Calculated properties

- orthorhombic CuSn3O4 (#38), on the lattice of CdSn3O4: r2SCAN+rVV10 mean nearest-neighbour distance 2.065 Å, ⟨d⟩ from the Cu site to its 4 NNs 1.937 Å
- rhombohedral VGaF6 (#148), +2.25% biaxial strain in the (0001) plane, other dimensions held: PBEsol maximum spin magnetic moment on a single atom 1.616 μB, ΔE vs. the undeformed cell 2.048 meV/atom, direction-averaged in-plane stress σ_ip (positive for tension) 1.147 GPa
- orthorhombic Ba2GeSe4 (#40): PBEsol+D3(BJ) computed electronic band gap 1.51 eV
- monoclinic AlIn3P3Sb (#6), -2.4% uniaxial strain along [100]: TASK computed electronic band gap 1.35 eV